{"compound": "Fe4ZrCaSi4", "space_group": "P4/mmm, #123", "method": "HSE12s", "density of states N(E) averaged over approximately EF ± 0.4 eV [states/eV per atom]": 0.337, "spin polarisation of the electronic states near the Fermi level [%]": -22.17}
{"compound": "Pt5AlSi", "space_group": "P4/mmm", "system": "neutral Pt-on-Al antisite, 28-atom cell", "method": "PBEsol", "density of states N(E) averaged over approximately EF ± 0.4 eV [states/eV per atom]": 0.579}
{"compound": "WZr2Ge2", "space_group": "P4/mbm, #127", "method": "PBEsol", "density of states N(E) averaged over approximately EF ± 0.4 eV [states/eV per atom]": 0.356}
{"compound": "Co8Nb2TaTi", "space_group": "P-4m2, #115", "method": "r2SCAN+rVV10", "density of states N(E) averaged over approximately EF ± 0.4 eV [states/eV per atom]": 1.095, "spin polarisation of the electronic states near the Fermi level [%]": 1.15, "maximum site-projected spin moment [μ_B]": 1.574}
{"compound": "TiTaRu6", "space_group": "P4/mmm", "system": "neutral Ru-on-Ta antisite, 32-atom cell", "method": "r2SCAN", "density of states N(E) averaged over approximately EF ± 0.4 eV [states/eV per atom]": 1.081}
{"compound": "Cu2C3S3", "space_group": "P-1", "system": "Pd substituting for Cu (site 3 of 3), 1 in 8", "method": "HSE06", "remark": "doubtful: it relaxed to a cell whose proportions differ from the given one's by over 8%", "density of states N(E) averaged over approximately EF ± 0.4 eV [states/eV per atom]": 0.157}
{"compound": "Cu5AsSe6", "space_group": "C2/m, #12", "system": "neutral Se vacancy defect (site 1 of 2), 36-atom supercell", "method": "r2SCAN", "density of states N(E) averaged over approximately EF ± 0.4 eV [states/eV per atom]": 0.436}
{"compound": "Zr4S2Se5Te", "space_group": "P3m1, #156", "system": "Sb substitutional on Te, 1 out of 4", "method": "r2SCAN+D3(BJ)", "density of states N(E) averaged over approximately EF ± 0.4 eV [states/eV per atom]": 0.171}
{"compound": "Cu2Ag5", "space_group": "R-3m, #166", "system": "In substitutional on Ag (site 1 of 3), 1 out of 20", "method": "r2SCAN+D3(BJ)", "remark": "doubtful", "density of states N(E) averaged over approximately EF ± 0.4 eV [states/eV per atom]": 0.244}
{"compound": "CuPt8", "space_group": "I4/mmm, #139", "system": "neutral Cu on the Pt site (next to 2 Cu and 10 Pt), 27-atom supercell", "method": "r2SCAN", "density of states N(E) averaged over approximately EF ± 0.4 eV [states/eV per atom]": 1.159}
{"compound": "Sc4Se3S", "space_group": "Cmmm, #65", "method": "SG4", "density of states N(E) averaged over approximately EF ± 0.4 eV [states/eV per atom]": 0.518}
{"compound": "Mn2LaBaS5", "space_group": "P4/mmm, #123", "system": "neutral La vacancy defect, 36-atom supercell", "method": "PBEsol", "remark": "not the ground state", "density of states N(E) averaged over approximately EF ± 0.4 eV [states/eV per atom]": 0.355, "spin polarisation of the electronic states near the Fermi level [%]": 11.18, "total magnetization of the cell [μ_B]": 32.68, "maximum site-projected spin moment [μ_B]": 3.518}
{"compound": "CrSi4P4", "space_group": "P1, #1", "system": "neutral Si interstitial, 36-atom supercell", "method": "MS-PBEl", "density of states N(E) averaged over approximately EF ± 0.4 eV [states/eV per atom]": 0.189, "spin polarisation of the electronic states near the Fermi level [%]": -68.31, "total magnetization of the cell [μ_B]": 4.002, "maximum site-projected spin moment [μ_B]": 2.169}
{"compound": "MgCu4Bi", "space_group": "F-43m", "method": "HSE06", "density of states N(E) averaged over approximately EF ± 0.4 eV [states/eV per atom]": 0.270, "Voigt–Reuss–Hill shear modulus [GPa]": 31.51, "Young's modulus (Voigt–Reuss–Hill average) [GPa]": 84.30, "stiffness matrix element C11 [GPa]": 117.6, "stiffness matrix element C12 [GPa]": 71.15, "stiffness matrix element C44 [GPa]": 38.64}
{"compound": "AlB2-type yttrium diboride", "method": "r2SCAN", "density of states N(E) averaged over approximately EF ± 0.4 eV [states/eV per atom]": 0.292}
{"compound": "Ge6Si5C3", "space_group": "Cm, #8", "system": "neutral Ge vacancy defect (site 6 of 6), 28-atom supercell", "method": "LDA", "density of states N(E) averaged over approximately EF ± 0.4 eV [states/eV per atom]": 0.113}
{"compound": "NbNi2", "space_group": "Fd-3m", "system": "Mn substituting for Ni, 1 in 16", "method": "r2SCAN+rVV10", "density of states N(E) averaged over approximately EF ± 0.4 eV [states/eV per atom]": 0.992, "spin polarisation of the electronic states near the Fermi level [%]": 8.92, "total magnetization of the cell [μ_B]": 13.1, "maximum site-projected spin moment [μ_B]": 2.987}
{"compound": "Nb4TaSi3", "space_group": "C2/c, #15", "method": "r2SCAN+SOC", "density of states N(E) averaged over approximately EF ± 0.4 eV [states/eV per atom]": 0.507}
{"compound": "Pd4Sc2LaMg", "space_group": "R-3m, #166", "system": "Ti substitutional on Sc, 1 out of 8", "method": "MS1", "density of states N(E) averaged over approximately EF ± 0.4 eV [states/eV per atom]": 0.632}
{"compound": "TiZr3O", "space_group": "Pm-3m, #221", "system": "neutral Ti vacancy defect, 35-atom supercell", "method": "PBEsol", "density of states N(E) averaged over approximately EF ± 0.4 eV [states/eV per atom]": 0.945}
{"compound": "VTi3O6", "space_group": "R3, #146", "method": "PBEsol", "density of states N(E) averaged over approximately EF ± 0.4 eV [states/eV per atom]": 0.488, "spin polarisation of the electronic states near the Fermi level [%]": -11.19, "maximum site-projected spin moment [μ_B]": 1.350, "E_mix (ref. V2O3 and Ti2O3, both R-3c) [meV atom⁻¹]": -12.74}
{"compound": "AlHf4P", "space_group": "P4/mcc, #124", "method": "r2SCAN+SOC", "density of states N(E) averaged over approximately EF ± 0.4 eV [states/eV per atom]": 0.569}
{"compound": "Ag2Pt5Mg", "space_group": "C2/m, #12", "system": "neutral interstitial O, 32-atom supercell", "method": "HSE06", "density of states N(E) averaged over approximately EF ± 0.4 eV [states/eV per atom]": 0.466}
{"compound": "Mn8Nb3Si", "space_group": "P3m1, #156", "method": "PBEsol", "density of states N(E) averaged over approximately EF ± 0.4 eV [states/eV per atom]": 1.223, "spin polarisation of the electronic states near the Fermi level [%]": 0.93, "maximum site-projected spin moment [μ_B]": 0.357}